Computed values

the gas-phase reaction SiH3Me → SiH2 + CH4 by PBE0-D3(BJ) → reaction enthalpy at 298 K 233.9 kJ/mol, reaction entropy at 298 K and 1 bar 138 J/(mol K)
low-cristobalite SiO2 (101) facet terminated by single silanols at 4.9/nm², surface O atom (bonded to H and Si, and to Ga of the adsorbate; donating an H bond to O; 0.2 Å below the adsorbate-free surface's top heavy atom) beside intact adsorbed GaMe3, coverage 0.61 per nm² by r²SCAN ΔSCF on r²SCAN+rVV10 geometries (remark: its lab check passed, but had no case like this) → core-level O 1s binding energy (from the vacuum level of the adsorbate-free surface, calibrated to one measured line) 538.78 eV, core-level O 1s binding-energy shift (relative to the substrate's own line) 0.81 eV, initial-state part of the O 1s shift (relative to the substrate's own line) 0.66 eV, final-state (screening) part of the O 1s shift (relative to the substrate's own line) 0.15 eV
CH3C(O)CHO adsorbed on Cu(111) by rev-vdW-DF2 (remark: this method missed its lab check) → adsorption energy (negative if bound) -1.13 eV, formation energy (against CH4(g), H2O(g) and H2(g)) 3.87 eV
intermediate in the aqueous cleavage of the Si-O bond of Si(OH)3-OSi(OH)3 (a cluster model of SiO2) by acid hydrolysis with H3O⁺, 2 further explicit waters, etchant at 1 mol/L, associative path; at this point: adduct by B3LYP-D4/C-PCM → Si-O distance (bond to the leaving group) 1.821 Å
bare Ru(0001), C atom (in C4H4S; bonded to H and C, and to 3 Ru of the surface) of reacted thiophene (rearranged), coverage 0.99 per nm² by RPBE ΔSCF on r²SCAN+rVV10 geometries (remark: its lab check passed, but had no case like this; other products may be lower) → core-level C 1s binding energy (from the Fermi level, calibrated to one measured line) 284.19 eV
additional N atom in a-TaN, in one cell, at the highest saddle of the easiest endless path, with nearby atoms Ta 1.95, Ta 2.06, Ta 2.09 Å away, without zero-point energy by DFT-r2SCAN (remark: not checked against measurements; exchange with the host's own atoms wasn't searched, and may be easier; for H in metallic glasses such barriers are mostly above the measured ones; a learned potential made the glass) → activation energy of permeation (per atom, from N2 gas) 1.70 eV, activation energy of diffusion 3.46 eV
V_O point defect at the 180° DW on (010) in o-HfO2 (Pca2_1), with the tetragonal pattern kept and the polar layers in register, charge +2, defect at (0.25, 0.75, 0.25) of the non-polar parent's cell, 3-fold O site, one defect per 106 Å² of wall, wall moving with oxygen staying in its cation tetrahedron by LDA on r²SCAN+rVV10 geometries (remark: not checked against measurements; a lower form on the path isn't counted; no true barrier, as the top lies below an end in this method; uncorrected for its images' field, which can attract the wall) → barrier for the wall to step through the defect (easier direction) -0.021 eV, barrier for the wall to step through the defect (harder direction) -0.020 eV
bare Si(001) slab with the (2×1) reconstruction, gain peak (mostly the symmetric Si-H stretch of SiH2 bonded to C and Ge) in the infrared difference spectrum (after less before, reacting groups only, field normal to the surface, 20 cm-1 line width) of the step SiH3CH3(g) → SiH2CH3* + H* (at neighbouring atoms of two dimers in one row (bare Si and bare Ge)), 2.4 nm² cell by r²SCAN+rVV10 (remark: not checked against measurements; this method's intensities are noisy on Si and Ge, and weak ones by twofold or more; the product may have lower forms) → infrared intensity gained (per cell, as that of one line of the same height) 34 km/mol
a-Si3N4 with 4.3 NH2/nm² and 4.3 NH/nm², Co(CO)3(NO) adsorbed, 1.16 nm² cell by rev-vdW-DF2//r²SCAN+rVV10 (remark: not checked against measurements; one patch of a glass that a learned potential made; the reference surface relaxed to a lower form; the slab has a lower form) → molecular adsorption energy (negative if bound) -0.42 eV
the gas-phase ion-pair formation e⁻ + InMe2(SiMe3) → InMe(SiMe3)⁺ + CH3⁻ + e⁻ by ωB97M-V//ωB97X-D3(BJ) (remark: not checked against measurements) → thermochemical threshold energy at 0 K 7.98 eV
WO3 (P21/c), Y on W's site, with the pure elements as reservoirs by rev-vdW-DF2 with HSE06 band edges (remark: not checked against measurements) → formation energy with Fermi level in mid gap 2.09 eV, most stable charge with Fermi level in mid gap -3 e
adsorbed SiH3Cl on Si-terminated CoSi2(111) by rev-vdW-DF2 (remark: this method missed its lab check on binding energies) → harmonic free energy of adsorption at 10 Pa (200 °C) 0.79 eV, harmonic free energy of adsorption at 10 Pa (300 °C) 1.00 eV, harmonic free energy of adsorption at 10 Pa (400 °C) 1.21 eV
C14 SrMg2 (P63/mmc), r2SCAN structure by r²SCAN+SOC + Boltzmann transport with a constant relaxation time (remark: the same calculation in r2SCAN missed its lab check on Hall coefficients for a constant mean free path) → ordinary weak-field Hall coefficient at 295 K (negative if electron-like) (field along a) 8.76 ×10⁻¹⁰ m³/C, ordinary weak-field Hall coefficient at 295 K (negative if electron-like) (field along c) 3.66 ×10⁻¹⁰ m³/C, ordinary weak-field Hall coefficient at 295 K (negative if electron-like) (averaged over directions) 7.06 ×10⁻¹⁰ m³/C
gaseous RhCl3 by PBE0-D3(BJ) (remark: a ground state's spin is unsure) → dipole moment 1.58 D, HOMO energy -8.13 eV, calculated HOMO-LUMO gap 3.37 eV, zero-point energy 9.2 kJ/mol, standard entropy at 298 K 338 J/(mol K), harmonic wavenumber of the strongest infrared band 436 cm-1
Si-terminated TaSi2(10-12) surface with one Si atom at 4.2 Å depth replaced by B by rev-vdW-DF2 → height of B above the clean surface's top atoms -4.15 Å, displacement of B from the lattice site 0.02 Å, distance from B to the nearest Ta 2.44 Å, distance from B to the nearest Si 2.44 Å, Bader charge of B -0.73 e, largest displacement of a host atom 0.15 Å
P21/c Hf0.5Zr0.5O2 with 18.8% of the cations replaced by Er, charge-balanced by O vacancies at 4.69% site concentration, stress-free, one quasi-random Hf13Zr13Er6O61 cell by r²SCAN+rVV10 → mean Born effective charge of Er 3.86 e, mean Born effective charge of Hf 5.12 e, mean Born effective charge of Zr 5.11 e, mean Born effective charge of O -2.56 e
gas-phase ion-pair formation e⁻ + MgEt(OH) → MgEt⁺ + OH⁻ + e⁻ by r²SCAN-D4//ωB97X-D3(BJ) (remark: not checked against measurements) → thermochemical threshold energy at 0 K 9.43 eV
a single Mg adatom at a close-packed step of Mo(110) by r²SCAN+rVV10 (remark: this method missed its lab check on barriers; the slab's magnetism may be an artefact) → hopping barrier on the upper terrace 0.201 eV, hopping barrier along the step's foot 0.251 eV, barrier for descending the step by a hop, from its upper edge 0.621 eV, Ehrlich-Schwoebel barrier by a hop (descent saddle less terrace saddle) 0.551 eV
breaking of the Si-O bond in a cluster model of SiO2, SiF3-OSiH3, on reaction with OH⁻ in the aqueous phase, 3 further explicit waters, etchant at 1 mol/L, associative path by r²SCAN-D4/SMD//B3LYP-D4 (remark: this method missed its lab check) → Gibbs energy of the reactant complex relative to the separated reactants (25 °C) 29.1 kJ/mol, Gibbs energy of the first intermediate relative to the separated reactants (adduct, 25 °C) -73.3 kJ/mol, Gibbs energy of the second transition state relative to the separated reactants (Si-O forms, 25 °C) -47.5 kJ/mol, Gibbs energy of the second intermediate relative to the separated reactants (adduct, 25 °C) -48.9 kJ/mol, Gibbs energy of the third transition state relative to the separated reactants (2 H transfers, 25 °C) -18.4 kJ/mol, Gibbs energy of the third intermediate relative to the separated reactants (adduct, 25 °C) -27.9 kJ/mol
InGaZnO4 in the amorphous state, O atom (neighbours Ga at 1.93 Å (which has 5 O), Zn at 2.15 Å (4 O), In at 2.23 Å (6 O), In at 2.23 Å (4 O); 2.47 Å from the defect) at an O vacancy (charge +2; the missing O was bonded to 1 In, 1 Ga and 1 Zn; nearest metals Ga at 2.1 Å, Zn at 2.1 Å, In at 2.5 Å, Ga at 3.0 Å and Zn at 3.4 Å) by r²SCAN ΔSCF (remark: not checked against measurements; a learned potential made the glass; without the cell's charged background, about 0.2 eV higher per unit of positive charge) → core-level O 1s binding-energy shift (relative to its element's mean in the defect-free film) 0.39 eV
free-standing (010) slab of polar orthorhombic (Pca21) Hf0.5Zr0.5O2 with 6 cation layers, polar axis c, Hf and Zr in alternate planes, with 1 × (O replaced by 2 F) on each face per 27 Å² cell by r²SCAN on r²SCAN+rVV10 geometries (remark: not checked against measurements) → surface energy (mean of both faces, relative to the crystal and free HF and H2O at 0 K) 0.35 J/m², energy relative to the bulk monoclinic (P21/c) phase and free HF and H2O at 0 K 151.6 meV per cation, energy of the crystal that it was cut from relative to the bulk monoclinic (P21/c) phase 54.6 meV per cation, energy change from the bare film (per O replaced by 2 F, taking up HF and giving off H2O, negative if favorable) -2.670 eV, magnitude of the difference between its faces' vacuum levels 0.01 eV
vacancy-compensated Be-doped wurtzite GaN (Be on 18.8% of cation sites, vacancies on 6.25% of N sites), stress-free, one quasi-random Ga39Be9N45 cell by r²SCAN+rVV10 (remark: not checked against measurements) → static permittivity perpendicular to c (at fixed strain) 9.16, static permittivity along c (at fixed strain) 10.37
orthorhombic perovskite lead zirconate (Pbam, No. 55), Mg_Pb defect, on the 4g site with 4 O neighbours at a mean 2.50 Å by DFT-HSE06 (remark: the carriers may be the host's own; the host's gap is unsure) → transition level above valence band (+2/0) 0.45 eV, transition level below conduction band (+2/0) 3.44 eV, transition level above valence band (0/-2) 3.52 eV, transition level below conduction band (0/-2) 0.36 eV
polar orthorhombic (Pca21) Hf0.5Zr0.5O2 with La on 6.25% of the cation sites, Ti on 3.12% of the cation sites and compensating vacancies on 1.56% of the O sites, stress-free, one quasi-random Zr15Hf14La2TiO63 cell by DFT-r2SCAN (remark: not checked against measurements) → mean optical permittivity 4.90